Q: What does HSE give for an O vacancy near the interface of nitrided SiO2 on 4H-SiC(11-20) (a-SiO2 side, 2.6 Å from interface 1, site with 2 Si nearest neighbors) (remark: one site in one model; one charge is only metastable; its rebonding leaves an atom further out short of a bond; not converged with the cell's size; this method missed its lab check)?
A: The +2/0 trap level above the valence band edge of 4H-SiC is -0.22 eV, the (+2/0) level below EC of 4H-SiC is 3.36 eV, the thermodynamic charge-state transition energy (+2/0) measured from the valence band top of amorphous SiO2 is 2.32 eV and the trap depth below the conduction band of amorphous SiO2, +2/0 transition is 5.15 eV.